Simulation summary

Formula; Theory; Remark; E_elec(products) − E_elec(reactants) [eV]; Gibbs free energy change at 200 °C for gaseous reactants and products each at 1 bar [eV]; Gibbs free energy change at 300 °C for gaseous reactants and products each at 1 bar [eV]; Gibbs free energy change at 400 °C for gaseous reactants and products each at 1 bar [eV]
the reaction Ru(PF3)5(g) + 5/2 O2(g) → Ru(s) + 5 POF3(g); r2SCAN+rVV10//rev-vdW-DF2; this method missed its lab check, putting depositions too far uphill; -12.12; -13.00; -13.18; -13.35
the reaction Mo(CO)6(g) + 6 N2O(g) → Mo(s) + 6 CO2(g) + 6 N2(g); r2SCAN+rVV10//rev-vdW-DF2; this method missed its lab check, putting depositions too far uphill; -16.60; -19.85; -20.48; -21.11